Computed values

Formula & Space group & Case & Method & Remark & Result \\
\hline
VZn2Ge & P4/mmm & - & SevenNet-0 (machine-learned potential) & doubtful: it relaxed to a cell whose proportions differ from the given one's by over 8% & elastic constant C$_{44}$ 24.05 GPa; VRH Poisson's ratio 0.401 \\
CHfN$_{3}$Ti$_{3}$ & Amm2 & same cell size and shape as HfZr$_{3}$CN$_{3}$ & r2SCAN meta-GGA & - & electronic DOS in a window of about ±0.2 eV centered on the Fermi energy 0.448 states/eV per atom \\
AlAs$_{3}$Ga$_{2}$ & P3m1 & - & rSCAN & - & calculated E$_{gap}$ 1.23 eV \\
TiAgGa2 & Fm-3m & - & PET-OMat-S (machine-learned potential) & - & heat of formation -0.08 eV atom⁻¹ \\
ordered ZrGe$_{0.5}$Si$_{0.5}$O$_{4}$ & I$\bar{4}$ & - & GW (G0W0 from PBE) & - & calculated E$_{gap}$ 5.82 eV \\
Br$_{4}$RbTl & P2$_{1}$/c & - & DFT (PBEsol) & - & calculated E$_{gap}$ 0.95 eV \\
Y2FeCo3B4 & C222 & +1.2% uniaxial strain along [001] & vdW-DF & - & mean atomic volume 12.5 A^3/atom \\
GaAlO3 & Cm & at 1.5 GPa & DFT (PBEsol) & - & mean atomic volume 9.9 A^3/atom \\
GeTe$_{4}$Zr & Cmc2$_{1}$ & - & HSE06@PBE & - & calculated minimum direct band gap 0.787 eV \\
O$_{6}$PbSrTi$_{2}$ & P4/mmm & - & RPBE & - & mean atomic volume 12.7 A^3/atom \\
Ba$_{5}$Bi$_{3}$ & P6$_{3}$/mcm & - & revTPSS & doubtful: it includes the strain energy of another functional's geometry & heat of formation -0.95 eV atom⁻¹ \\
AgCl$_{2}$Cu & P$\bar{4}$m2 & under an applied pressure of 2 GPa & MACE-MPA-0 (machine-learned potential) & doubtful: it relaxed to a cell whose proportions differ from the given one's by over 8% & lowest optical-branch frequency at the BZ center (negative for an imaginary mode) 26.87 1/cm \\